First-principles data

At the r²SCAN+D3(BJ) level, Ga substituting for Sn in SnPtS2Te2 (P3m1) (25% Ga) shows an electronic DOS in a window of about ±0.4 eV centered on the Fermi energy of 0.197 states/eV per atom.
According to rSCAN, AuIr3Ca2Ge4 (P-4m2) has an electronic DOS in a window of about ±0.4 eV centered on the Fermi energy of 0.529 states/eV per atom.
At the r2SCAN level, Nb_Al in B2 AlRh (substitution level 1/16) shows an electronic DOS in a window of about ±0.4 eV centered on the Fermi energy of 0.441 states/eV per atom.
At the r2SCAN level, Co6Mn5Si (Immm) shows an electronic DOS in a window of about ±0.4 eV centered on the Fermi energy of 0.577 states/eV per atom, a spin polarization near EF of 71.87 % and a maximum local spin moment of 3.142 μ_B.
According to r²SCAN+rVV10+SOC, Al6Pt2TaTi3 (Imm2) has an electronic DOS in a window of about ±0.4 eV centered on the Fermi energy of 0.577 states/eV per atom.
According to HISS, Pt2TaSi3 (Pmc2_1) has an electronic DOS in a window of about ±0.4 eV centered on the Fermi energy of 0.221 states/eV per atom.
At the optB88-vdW level, Nb_Mo in Al4Ni2MoTi (Pmm2) (substitution level 1/4) shows an electronic DOS in a window of about ±0.4 eV centered on the Fermi energy of 0.713 states/eV per atom.
According to r2SCAN, Zn_Ag in SnGaAg2Sr (I4mm) (substitution level 1/10) has an electronic DOS in a window of about ±0.4 eV centered on the Fermi energy of 0.391 states/eV per atom.
At the r²SCAN+SOC level, Sc4RuInGa2 (R-3m) shows an electronic DOS in a window of about ±0.4 eV centered on the Fermi energy of 0.405 states/eV per atom.
At the r2SCAN level, V_K× in CuAgK2F6 (I4/mmm) (cell size N_atoms = 30) (remark: doubtful: the cells may differ in a second way, such as a distortion that only some of them made, so their differences needn't come from the stated change) shows an electronic DOS in a window of about ±0.4 eV centered on the Fermi energy of 0.295 states/eV per atom.
At the r²SCAN+SOC level, V_Hf× (site 3 of 3) in Hf5C3Sn2 (C2/m) (cell size N_atoms = 30) shows an electronic DOS in a window of about ±0.4 eV centered on the Fermi energy of 0.288 states/eV per atom.
At the r2SCAN level, Ni_Pt (next to 3 Mg and 6 Sn) in SnPtMg (P-62m) (substitution level 1/9) shows an electronic DOS in a window of about ±0.4 eV centered on the Fermi energy of 0.329 states/eV per atom.
According to r²SCAN+D4, Al_Ga× in AlGa4CuO8 (F-43m) (cell size N_atoms = 28) has an electronic DOS in a window of about ±0.4 eV centered on the Fermi energy of 0.468 states/eV per atom.
According to PBEsol, a neutral N vacancy (site 4 of 5) in Ti3Cr3CN5 (P3m1) (48-atom cell) (remark: not the ground state; doubtful) has an electronic DOS in a window of about ±0.4 eV centered on the Fermi energy of 0.580 states/eV per atom, a spin polarization near EF of 11.44 %, a total magnetic moment per cell of 10.64 μ_B and a maximum local spin moment of 2.054 μ_B.
At the PBEsol level, H_i× in Co8V (I4/mmm) (cell size N_atoms = 27) (remark: doubtful) shows an electronic DOS in a window of about ±0.4 eV centered on the Fermi energy of 1.181 states/eV per atom, a spin polarization near EF of -45.83 %, a total magnetic moment per cell of 28.61 μ_B and a maximum local spin moment of 1.404 μ_B.
According to PBEsol, P_C in CuCo3LaC (P6/mmm) (substitution level 1/6) has an electronic DOS in a window of about ±0.4 eV centered on the Fermi energy of 0.859 states/eV per atom.
At the r2SCAN level, Ti3Nb2ZrGe2Si (Amm2) shows an electronic DOS in a window of about ±0.4 eV centered on the Fermi energy of 0.496 states/eV per atom and an E_mix (ref. Zr3Ti3Ge2Si and Nb3Ti3Ge2Si, both P-62m) of -12.12 meV/atom.
At the HISS level, Cl_C (site 4 of 8) in Ti3Hf5C8 (Cm) (substitution level 1/24) shows an electronic DOS in a window of about ±0.4 eV centered on the Fermi energy of 0.116 states/eV per atom.
According to r2SCAN, a neutral Al vacancy (11-fold site) in Ag2Cu3Al8 (Cmmm) (26-atom cell) has an electronic DOS in a window of about ±0.4 eV centered on the Fermi energy of 0.258 states/eV per atom.
At the r²SCAN+SOC level, Cu substituting for Au in AuGeAs2 (I-42d) (1 in 8) shows an electronic DOS in a window of about ±0.4 eV centered on the Fermi energy of 0.406 states/eV per atom.
At the PBEsol level, Fe6PtPdNi2 (P4mm) shows an electronic DOS in a window of about ±0.4 eV centered on the Fermi energy of 0.936 states/eV per atom, a spin polarization near EF of -40.86 %, a shear modulus (VRH average) of 84.19 GPa, a VRH Young's modulus of 222.0 GPa, a c11 of 343.5 GPa and a c12 of 98.66 GPa.
According to r2SCAN, CuSr (C2/m) has an electronic DOS in a window of about ±0.4 eV centered on the Fermi energy of 0.572 states/eV per atom.
At the HSE06 level, Pd_Cu× (site 2 of 2) in Cu4PdY5 (P4/mmm) (cell size N_atoms = 40) shows an electronic DOS in a window of about ±0.4 eV centered on the Fermi energy of 0.538 states/eV per atom.
According to r2SCAN, Zn substituting for Rh in MnRhCoGe (F-43m) (1 in 8) has an electronic DOS in a window of about ±0.4 eV centered on the Fermi energy of 0.303 states/eV per atom, a spin polarization near EF of 33.14 %, a total magnetic moment per cell of 42.84 μ_B and a maximum local spin moment of 3.684 μ_B.
According to r2SCAN, RuO2 (C2/m) has an electronic DOS in a window of about ±0.4 eV centered on the Fermi energy of 0.592 states/eV per atom.
According to PBEsol, V_Hf× (site 1 of 2) in Ru4ZrHf3 (Pmmm) (cell size N_atoms = 32) has an electronic DOS in a window of about ±0.4 eV centered on the Fermi energy of 0.320 states/eV per atom.
At the HSE06 level, Cu_i× in Sn5Cu6Au (P-6m2) (cell size N_atoms = 36) shows an electronic DOS in a window of about ±0.4 eV centered on the Fermi energy of 0.297 states/eV per atom.
According to r2SCAN, Ge_Ti (14-fold site) in Ti (P6/mmm) (substitution level 1/36) has an electronic DOS in a window of about ±0.4 eV centered on the Fermi energy of 1.008 states/eV per atom.
At the MS-PBEl level, v_V× in Co4VHf (F-43m) (cell size N_atoms = 24) shows an electronic DOS in a window of about ±0.4 eV centered on the Fermi energy of 0.997 states/eV per atom, a spin polarization near EF of 11.79 % and a maximum local spin moment of 1.398 μ_B.
At the HSE06 level, MgAuIn (F-43m) (remark: doubtful) shows an electronic DOS in a window of about ±0.4 eV centered on the Fermi energy of 0.394 states/eV per atom.
According to rev-vdW-DF2, V_O× in ReYbBa2O6 (Fm-3m) (cell size N_atoms = 40) has an electronic DOS in a window of about ±0.4 eV centered on the Fermi energy of 0.564 states/eV per atom.
According to SG4, Ba_Y in AlB2-type YB2 (substitution level 1/8) has an electronic DOS in a window of about ±0.4 eV centered on the Fermi energy of 0.428 states/eV per atom.